Computed values

## Al2Ir2NiRu3 (P4/mmm, No. 123)
r2SCAN+rVV10 results
density of states within about 0.2 eV of the Fermi level: 0.673 states/eV per atom